- InF4 in C2/m: r2SCAN+rVV10 (remark: without LO-TO splitting) highest zone-center phonon 991 cm-1
- ilmenite TiMgO₃: r2SCAN strongest infrared line 326 cm-1, strongest infrared line's intensity 1404 km/mol, total infrared intensity 5625 km/mol, highest polar longitudinal frequency 815 cm-1
- orthorhombic PdS₂, temp. 600 K: r2SCAN+rVV10 cubic forces at classical thermal displacements percent of harmonic 21, four phonon percent of heat carrying phonons scattering 16, tunnelling percent of conductivity 1
- CuLaSe₂ in P2₁/c, monoclinic, temp. 300 K: r2SCAN frequency below which heat is carried (50%) 35 cm-1, frequency below which heat is carried (90%) 93 cm-1